iron copper palladium nitride (Fe2CuPdN) (P4/mmm, #123); WC (remark: doubtful: it includes the strain energy of another functional's geometry); Cu3PdN–Fe3PdN mixing energy (Pm-3m endmembers as reference) 25.46 meV per atom
iron copper palladium nitride (FeCu2PdN) (P4/mmm, #123); SevenNet-l3i5 (machine-learned potential) (remark: doubtful: the cell and its end members may not have kept one structure); Cu3PdN–Fe3PdN mixing energy (Pm-3m endmembers as reference) -10.61 meV per atom